DFT results

According to LAK on r2SCAN geometries, an O atom (bonded to 3 In and 1 Zn; 2.70 Å from the defect) at an O vacancy holding one H (charge -1; as H on metal; the missing O was bonded to 1 In and 3 Zn; nearest metals In at 1.4 Å, Zn at 2.2 Å, Zn at 2.4 Å, Zn at 3.0 Å and In at 3.2 Å) in amorphous InGaZnO₄ (a-InGaZnO₄) (remark: such values missed their lab check; a learned potential made the glass; metals trap two of the electrons, and in HSE06 such forms are almost never as stable as charge +1; includes a lasting rearrangement of the glass) has a ¹⁷O quadrupolar coupling constant C_Q of 2.48 MHz.